DFT results

Formula, Symmetry, System, Functional, Remark, Result
TiHfIr2, #123, -, r2SCAN, -, in-plane ρ0 × λ (⊥ c) 13.46 10⁻¹⁶ Ω m²; (ρλ)_c 9.063 10⁻¹⁶ Ω m²
ZnAl6SnN8, #111, -, PBEsol, -, enthalpy of formation -1.06 eV per atom
ScSbO4, #88, -, r²SCAN+D3(BJ), -, enthalpy of formation -2.51 eV per atom
W3Mo, Ama2, -, PBEsol, doubtful, density of states within about 0.2 eV of the Fermi energy 0.365 states/eV per atom
GaBP2, P-4m2, -1% uniaxial strain along [001], PBEsol+D3, -, calculated bandgap energy 0.40 eV
K2NaN9, C2/m, -, rev-vdW-DF2, -, mh* (harmonic average over directions) 2.364 m₀
Cu2CdCl4, #111, -, LDA, -, effective mass of electrons 0.28 m₀
NbMo, #227, on the lattice of VMo, HSE06, -, density of states within about 0.2 eV of the Fermi energy 0.476 states/eV per atom; ⟨vF⟩ 10.29 10⁵ m/s
LaAgPdIn, #160, -, LAK, doubtful: it includes the strain energy of another functional's geometry, enthalpy of formation -0.52 eV per atom
HfZnAl2, Cmmm, -, HSE03+SOC, -, density of states within about 0.4 eV of the Fermi energy 0.238 states/eV per atom
MgGa2SeSTe2, #1, -, MACE-MPA-0 (machine-learned potential), -, enthalpy of formation -0.66 eV per atom
Sn2Ge4SiC, #42, -, PBEsol, -, volume 21.8 A^3/atom
NaLiBe2Sb2, #164, -, PBEsol, -, calculated lowest direct band-gap energy E_dir 1.545 eV
LaNiO2, P4/mmm, -0.8% biaxial strain in the (001) plane, HSEsol, -, net spin moment 0.24 μ_B/atom
Be4SO3, #38, -2% biaxial strain in the (001) plane, r²SCAN+D3(BJ), -, volume 8.5 A^3/atom
CsCaP, P4/nmm, "+1% biaxial strain in the (001) plane, other dimensions held", PBEsol, -, strain energy Es 1.189 meV per atom; average in-plane stress (σxx + σyy)/2 (tensile > 0) 0.559 GPa